First-principles data

gas-phase ion-pair formation e⁻ + CrO2(OEt)2 → CrO(OEt)2⁺ + O⁻ + e⁻ / r²SCAN-D4//ωB97X-D3(BJ) (remark: not checked against measurements; the double hybrid and the other functionals disagree) / 0 K thermochemical limit for the reaction 11.46 eV
gas-phase ion-pair formation e⁻ + Y(NEtMe)2(OH) → Y(NEtMe)2⁺ (rearranged) + OH⁻ + e⁻ / r²SCAN-D4//ωB97X-D3(BJ) (remark: not checked against measurements) / 0 K thermochemical limit for the reaction 8.46 eV
gas-phase dissociative ionization e⁻ + Sb(NMe2)3 → Sb(NMe2)2 + NMe2⁺ (rearranged) + 2 e⁻ / PBE0-D3(BJ)//ωB97X-D3(BJ) (remark: not checked against measurements) / 0 K thermochemical limit for the reaction 8.09 eV
gas-phase ion-pair formation e⁻ + CoCp(C2Me2) → Co(C2Me2)⁺ + Cp⁻ + e⁻, C2Me2: 2-butyne / ωB97M-V//ωB97X-D3(BJ) (remark: not checked against measurements; a ground state's spin is unsure) / 0 K thermochemical limit for the reaction 7.93 eV